DFT results

GaN, indium incorporated on the gallium sublattice neighboring zinc incorporated on the gallium sublattice ($\mathrm{In_{Ga}}$–$\mathrm{Zn_{Ga}}$), charge 0, spin 1/2, about Cs symmetry, nucleus: Ga with 4 N at 1.93 to 1.96 Å, 1.95 Å from the atom with the most spin, mean of 2 alike; PBEsol on HSE06 geometries (remark: the isotropic part lacks core polarization); gallium-69 contact hyperfine constant -37.5 MHz; ⁶⁹Ga anisotropic hyperfine parameter b (A∥ = a + 2b) 1.55 MHz